Calculations on F on N's site with added H near the interface of Al2O3 on GaN(0001) (4.7 Å into the GaN from interface 1, the Ga face, (0001), of GaN against Al2O3) with HSE06 hybrid DFT (remark: one site in one model; a metastable level; its depth differs with its charge; this method missed its lab check) yield a transition level above valence band of GaN (+3/+2) of 2.59 eV and a transition level above valence band of GaN (+2/+1) of 0.18 eV.
With HSE06 hybrid DFT, we obtain for an N vacancy near the interface of SiO2 on polar GaN surfaces (GaN side of interface 2, the N-face (000-1) of GaN facing SiO2, 0.7 Å in, 3 Ga and 1 Si neighbours) (remark: one site in one model; a metastable level; this method missed its lab check) a transition level above valence band of GaN (0/-1) of 2.85 eV, a transition level below conduction band of GaN (0/-1) of 0.36 eV, a transition level above valence band of amorphous SiO2 (0/-1) of 3.91 eV and a transition level below conduction band of amorphous SiO2 (0/-1) of 3.56 eV.
With HISS, we obtain for Ga vacancy (V_Ga) near the heterojunction of pseudomorphic Al0.25Ga0.75N with GaN(0001) (GaN (000-1) N-face against Al0.25Ga0.75N, interface 2, 3.5 Å into Al0.25Ga0.75N, site bonded to 4 N) (remark: one site in one model; a metastable level in HSE06; the defect moves or rebonds away from this site; includes a wider rearrangement of the stack; a broken-symmetry spin state; the same calculation in HSE06 missed its lab check) a transition level above valence band of GaN (+2/+1) of 0.21 eV.